DFT results

crystal	space group	case	theory	result
FeNbSe4	Cm	-	r2SCAN+rVV10	calculated band gap 0.0 eV
ordered Sn0.5Ge0.5O2(010) surface	Cmmm	film thickness 13.3 Å	HSE	electron affinity 6.4 eV
rosiaite-type PbSb2O6(11-20) surface	-	film thickness 8.1 Å	HSE	calculated minimum vertical band gap 3.487 eV
NbWMoC3(010) surface	Amm2	film thickness 8.9 Å	GGA-PBE	mean distance to the closest neighbouring atom 2.135 Å; slab thickness between the outermost nuclei 7.266 Å; closest atom–atom distance 2.003 Å